[r²SCAN ΔSCF on r²SCAN+rVV10 geometries] clean Cu(111) surface, C atom (bonded to 2 H and 2 C; one of 2 alike) of intact adsorbed BuSH, surface concentration Γ = 1.14 nm⁻² (remark: not checked against measurements; the hole is probably overscreened in this small cell): core-level C 1s binding-energy shift (relative to C bonded to 2 H and 2 C in gaseous BuSH, the lower in binding energy of 2 such, after adding the adsorbate-free surface's work function) = -0.84 eV, initial-state part of the C 1s shift (relative to C bonded to 2 H and 2 C in gaseous BuSH, the lower in binding energy of 2 such, after adding the adsorbate-free surface's work function) = 0.94 eV, final-state (screening) part of the C 1s shift (relative to C bonded to 2 H and 2 C in gaseous BuSH, the lower in binding energy of 2 such, after adding the adsorbate-free surface's work function) = -1.78 eV
[PBEsol ΔSCF on r²SCAN+rVV10 geometries] p(2×1)-O/Mo(110) (0.5 ML, threefold hollow), surface Mo atom (bonded to O and 10 Mo, and to O of the adsorbate; 1.2 Å below the adsorbate-free surface's top heavy atom; one of 2 alike) beside intact adsorbed MoOCl4, surface concentration Γ = 0.89 nm⁻² (remark: its lab check passed, but had no case like this; partly dissociated, with a bond stretched by over 18%; at best metastable, as a reacted form is lower): Mo 3d5/2 core-level binding energy (CLBE, Fermi-level reference, aligned to one measured peak) = 228.13 eV, Mo 3d5/2 binding energy shift relative to the substrate peak = 0.24 eV
[binary-encounter-Bethe (BEB) theory on G0W0 levels//ωB97X-D3(BJ)] gaseous FeI2(CO)2, name: dicarbonyldiiodoiron (remark: not checked against measurements; a ground state's spin is unsure): Maxwellian-averaged ionization rate coefficient at an electron temperature of 2 eV = 1e-15 m³/s, Maxwellian-averaged ionization rate coefficient at an electron temperature of 3 eV = 7e-15 m³/s, Maxwellian-averaged ionization rate coefficient at an electron temperature of 5 eV = 3.7e-14 m³/s, Maxwellian-averaged ionization rate coefficient at an electron temperature of 10 eV = 1.6e-13 m³/s
[PBEsol on r²SCAN+rVV10 geometries] isolated slab with 6 metal-atom layers built from bulk ferroelectric Pca21 Hf0.5Zr0.5O2 in the (001) orientation, P ∥ c, Hf/Zr layer-ordered, 1×2 supercell, passivated by 2 OH⁻ on the +P face and 2 H⁺ on the −P face, 1 Zn_Hf + 1 V_O per 53 Å², dopants in the central layers (remark: not checked against measurements; the doped film is only metastable; includes a rearrangement of a face; sensitive to the arrangement of H; its sign can depend on which middle layer the dopants took): doping-induced change in the vacuum level difference (positive polar surface minus negative polar surface) = -0.34 eV